Simulation summary

bare Ru(0001), HfCl4 adsorbed on a full inhibitor layer of 1,2-ethanedithiol (bound by ethanedithiol → C2H5S2* + ½ H2; 3.2 per nm²), less one molecule per cell,, 1.57 nm² cell, gas at 10 Pa by transition-state theory on rev-vdW-DF2//r2SCAN+rVV10 (remark: not checked against measurements; with estimated vibrations) => lg θ_eq for molecular adsorption at 250 °C, with no reactions considered 0.0
bare amorphous HfO2 surface, MoO2Cl2 adsorbed on a full inhibitor layer of aniline (bound by aniline → C6H6N* + H*; 1.7 per nm²), less one molecule per cell,, 10 Pa gas pressure, 1.19 nm² cell by transition-state theory on optB88-vdW//r2SCAN+rVV10 (remark: not checked against measurements; one patch of a glass that a learned potential made; the reference layer relaxed to a lower form; with estimated vibrations) => lg θ_eq for molecular adsorption at 400 °C, with no reactions considered -0.2
bare TiN(100), H2 adsorbed on a full inhibitor layer of benzenethiol (bound by PhSH → C6H5S* + ½ H2; 2.8 per nm²), 1.78 nm² cell, gas at 10 Pa by transition-state theory on r2SCAN+rVV10 (remark: this method missed its lab check on layers' densities and losses) => lg θ_eq for molecular adsorption at 250 °C, with no reactions considered -9.0
W (110), bare, MoOF4 adsorbed on a full inhibitor layer of aniline (bound by aniline → C6H6N* + ½ H2; 2.7 per nm²), 10 Pa gas pressure, 1.48 nm² cell by transition-state theory on rev-vdW-DF2//r2SCAN+rVV10 (remark: not checked against measurements; the inhibitors move aside, over an unknown barrier; with estimated vibrations) => lg θ_eq for molecular adsorption at 400 °C, with no reactions considered 0.0
Cu (111), bare, AlCl3 adsorbed on a full inhibitor layer of aniline (bound by aniline → C6H6N* + ½ H2; 5.4 per nm²), 10 Pa gas pressure, 1.48 nm² cell by transition-state theory on optB88-vdW//r2SCAN+rVV10 (remark: not checked against measurements; with estimated vibrations) => lg θ_eq for molecular adsorption at 250 °C, with no reactions considered -5.2
dried a-SiO2 with strained, exposed Si sites and 1.4 free OH/nm², bis(cyclopentadienyl)ruthenium adsorbed, 10 Pa gas pressure, 1.45 nm² cell by transition-state theory on r2SCAN+rVV10 (remark: not checked against measurements; one patch of a glass that a learned potential made; the slab has a lower form) => lg θ_eq for molecular adsorption at 250 °C, with no reactions considered -5.2